DFT results

r2SCAN+rVV10 predicts that an adatom of Ti on free-standing monolayer PdSe2 (pentagonal) has a preferred charge state when the Fermi level lies at the middle of the band gap of 0.00 e.